VMoS4 (C2/m) / rVV10 / crystallographic density D_x: 4.260 g/cm³ / ⟨d_NN⟩: 2.388 Å / lattice constant a: 24.45 Å / b-axis lattice constant: 3.220 Å / c-axis length: 5.596 Å / β (conventional cell): 103.2 °
TiSHCl (R3m) / r²SCAN+D3(BJ) / crystallographic density D_x: 3.320 g/cm³ / ⟨d_NN⟩: 2.183 Å / lattice constant a: 3.261 Å / c-axis length: 18.96 Å / average nearest-neighbor distance at the 3-coordinate Ti site: 1.883 Å
MnNiCu5 (Cm) / PBEsol (remark: not the ground state) / crystallographic density D_x: 8.976 g/cm³ / ⟨d_NN⟩: 2.489 Å / lattice constant a: 8.375 Å / b-axis lattice constant: 2.550 Å / c-axis length: 7.503 Å / β (conventional cell): 95.19 °
ordered In0.75Ga0.25TaO4 (C2) / HSE06 / crystallographic density D_x: 8.227 g/cm³ / ⟨d_NN⟩: 1.952 Å / lattice constant a: 9.540 Å / b-axis lattice constant: 11.52 Å / c-axis length: 6.936 Å / β (conventional cell): 132.4 °
Pd6ReMg (I4mm) / r2SCAN / crystallographic density D_x: 11.78 g/cm³ / ⟨d_NN⟩: 2.713 Å / lattice constant a: 3.900 Å / c-axis length: 15.74 Å / average nearest-neighbor distance at the 12-coordinate Re site: 2.726 Å
AuPd3Hf4 (Pm) / r2SCAN / crystallographic density D_x: 13.55 g/cm³ / ⟨d_NN⟩: 2.778 Å / lattice constant a: 5.462 Å / b-axis lattice constant: 4.401 Å / c-axis length: 6.272 Å / β (conventional cell): 90.14 °
Cd3Ti (Pmmn) / r2SCAN / crystallographic density D_x: 8.013 g/cm³ / ⟨d_NN⟩: 2.903 Å / lattice constant a: 4.616 Å / b-axis lattice constant: 5.963 Å / c-axis length: 5.798 Å / average nearest-neighbor distance at the 12-coordinate Cd site: 3.056 Å
ordered Na0.25Li0.75NbO3 (Im-3m) / HSE06 / crystallographic density D_x: 4.199 g/cm³ / ⟨d_NN⟩: 2.120 Å / lattice constant a: 7.832 Å / average nearest-neighbor distance at the 12-coordinate Li site: 2.768 Å
CaSiSe3 (Pm-3m) / r2SCAN / crystallographic density D_x: 4.323 g/cm³ / ⟨d_NN⟩: 2.650 Å / lattice constant a: 4.894 Å / average nearest-neighbor distance at the 2-coordinate Se site: 2.447 Å
TaTiSi (P-62m) / r2SCAN / crystallographic density D_x: 9.072 g/cm³ / ⟨d_NN⟩: 2.570 Å / lattice constant a: 6.773 Å / c-axis length: 3.551 Å / average nearest-neighbor distance at the 4-coordinate Ti site: 2.520 Å
Rh2Ir2ZrLa3 (P4mm) / r2SCAN / crystallographic density D_x: 10.58 g/cm³ / ⟨d_NN⟩: 2.964 Å / lattice constant a: 3.426 Å / c-axis length: 14.69 Å / average nearest-neighbor distance at the 14-coordinate La site: 3.287 Å
Cs3Cu2I (P4/mmm) / r2SCAN / crystallographic density D_x: 4.141 g/cm³ / ⟨d_NN⟩: 3.377 Å / lattice constant a: 4.587 Å / c-axis length: 12.44 Å / average nearest-neighbor distance at the 14-coordinate Cu site: 4.038 Å
ZnPt2 (P6_3/mmc) / r2SCAN / crystallographic density D_x: 17.09 g/cm³ / ⟨d_NN⟩: 2.574 Å / lattice constant a: 4.355 Å / c-axis length: 5.390 Å / average nearest-neighbor distance at the 11-coordinate Zn site: 2.732 Å
Bi4P2Se3 (P-3m1) / HSE06+D3 / crystallographic density D_x: 7.794 g/cm³ / ⟨d_NN⟩: 2.839 Å / lattice constant a: 4.096 Å / c-axis length: 16.64 Å / average nearest-neighbor distance at the 6-coordinate P site: 2.910 Å
Sn4VS6Se4 (P3m1) / r²SCAN+D3(BJ) / crystallographic density D_x: 4.925 g/cm³ / ⟨d_NN⟩: 2.578 Å / lattice constant a: 3.672 Å / c-axis length: 29.86 Å / average nearest-neighbor distance at the 6-coordinate V site: 2.502 Å
ordered Hg0.4Zn0.6Se0.6Te0.4 (Cm) / HSE06 / crystallographic density D_x: 6.520 g/cm³ / ⟨d_NN⟩: 2.551 Å / lattice constant a: 14.20 Å / b-axis lattice constant: 4.278 Å / c-axis length: 10.51 Å / β (conventional cell): 119.6 °